Calculated properties

B$_4$PAsSb$_2$ in Pmm2, #25, Te-on-As substitution, substituted fraction x = 1/8
functional: DFT-PBEsol
remark: doubtful
substitution energy: 1.63 eV

Ca4Cu in Pm-3m, Pd substituting for Cu, 1 in 8
functional: r²SCAN+SOC
remark: doubtful
substitution energy: -1.63 eV

ScSCl in Pmmn, #59, Sn-on-Sc substitution, substituted fraction x = 1/8
functional: HSE06+D3(BJ)
remark: doubtful: it includes the strain energy of another functional's geometry
substitution energy: 5.35 eV

TiO$_2$ in P3$_1$21, #152, Cl-on-O substitution, substituted fraction x = 1/18
functional: DFT-PBEsol
substitution energy: 3.00 eV

TaSn3S7Se in P3m1, Sb substituting for Ta, 1 in 4
functional: r²SCAN+D3(BJ)
substitution energy: 1.84 eV

Cs$_2$LiPO$_4$ in Cmc2$_1$, #36, Mg-on-Li substitution, substituted fraction x = 1/4
functional: DFT-PBEsol
substitution energy: 1.86 eV

In$_2$Se in P$\bar{3}$m1, #164, Cd-on-In substitution, substituted fraction x = 1/18
functional: DFT-HSE06
remark: doubtful: it includes the strain energy of another functional's geometry
substitution energy: -0.06 eV

Sc$_3$In$_3$Ga$_2$N$_8$ in C2/m, #12, S-on-N substitution (site 5 of 5), substituted fraction x = 1/24
functional: optB88-vdW
remark: doubtful: it includes the strain energy of another functional's geometry
substitution energy: 0.96 eV